Computed values

formula	method	Y-Si distance to the leaving ligand in the reactant [Å]	total Wiberg-Mayer bond order to the leaving ligand	relaxed force constant of the bond that breaks [N/m]	Bader charge on the leaving ligand in the reactant [e]	electronic dissociation energy to unrelaxed fragments [kJ/mol]
the gas-phase reaction YCp2(SiH3) → YCp2 + SiH3	PBE0-D3(BJ)	2.911	0.72	81	-0.66	289
gas-phase reaction Y(SiMe3)3 → Y(SiMe3)2 + SiMe3	PBE0-D3(BJ)	2.884	0.83	83	-0.54	222